1. GaAl$_{6}$As$_{7}$ (space group Cm), Ga$_{\mathrm{Al}}^{0}$ (site 2 of 6), 42-atom supercell, elemental reference states: PET-OMat-S (machine-learned potential) E$_{form}$ 0.3 eV
2. In$_{4}$AlAs$_{5}$ (space group Cm), Va$_{\mathrm{As}}^{0}$ (site 3 of 5), 30-atom supercell, elemental reference states: PET-OMat-S (machine-learned potential) E$_{form}$ 2.1 eV
3. Se (space group P3121), neutral Cu interstitial, 27-atom cell, from the pure elements: r2SCAN+D3(BJ) (remark: doubtful: it includes the strain energy of another functional's geometry) E$_{form}$ 1.6 eV
4. In$_{2}$AlN$_{3}$ (space group Imm2), Al$_{\mathrm{In}}^{0}$, 30-atom supercell, elemental reference states: PET-OMAD-S (machine-learned potential) E$_{form}$ -2.7 eV
5. Sb$_{2}$Se$_{3}$, Sb$_{\mathrm{Se}}^{0}$ (3-fold site) in a sheet, Se-rich limit, 35-atom supercell: PBEsol E$_{form}$ 1.8 eV
6. InAl$_{2}$P$_{3}$ (space group Imm2), Va$_{\mathrm{P}}^{0}$ (next to 3 Al and 1 In), 30-atom supercell, elemental reference states: MACE-MPA-0+D3(BJ) (machine-learned potential) E$_{form}$ 3.1 eV
7. MgCdZnO3 (space group P21/m), neutral Zn-on-Mg antisite, 24-atom cell, from the pure elements: r²SCAN E$_{form}$ 2.9 eV
8. CdS (space group I-4m2), Va$_{\mathrm{Cd}}^{0}$, +2% biaxial (001) strain, 32-atom supercell, Cd-rich conditions: PBE E$_{form}$ 4.1 eV
9. Li$_{6}$AgZn (space group R-3m), Li$_{\mathrm{i}}^{0}$, 32-atom supercell, elemental reference states: PW91 (remark: doubtful: it includes the strain energy of another functional's geometry) E$_{form}$ 1.0 eV
10. W2Mo2Se5Te3 (space group P3m1), neutral Cu interstitial, 36-atom cell, from the pure elements: PET-MAD-S 1.6 (machine-learned potential) (remark: doubtful: it includes the strain energy of another functional's geometry) E$_{form}$ 1.8 eV
11. MgCd$_{4}$ZnSe$_{6}$ (space group Pm), H$_{\mathrm{i}}^{0}$, 24-atom supercell, elemental reference states: LDA E$_{form}$ 1.8 eV
12. zinc blende InAs (space group F-43m), F$_{\mathrm{i}}^{0}$, As-rich limit, 32-atom supercell: PBE E$_{form}$ -2.2 eV
13. TiPtSi (space group Pnma), Va$_{\mathrm{Si}}^{0}$, 24-atom supercell, elemental reference states: r2SCAN+SOC (remark: doubtful: it includes the strain energy of another functional's geometry) E$_{form}$ 2.8 eV
14. NaBiAsBr (space group R3m), neutral Bi vacancy, 28-atom cell, from the pure elements: SevenNet-0 (machine-learned potential) (remark: doubtful: it includes the strain energy of another functional's geometry) E$_{form}$ 1.6 eV
15. CaCN2 (space group R-3m), neutral C-on-N antisite, 32-atom cell, from the pure elements: SevenNet-l3i5 (machine-learned potential) E$_{form}$ 3.4 eV
16. LaYSi (space group I4/mmm), Va$_{\mathrm{Y}}^{0}$, 30-atom supercell, elemental reference states: PET-MAD-S 1.6 (machine-learned potential) E$_{form}$ 0.5 eV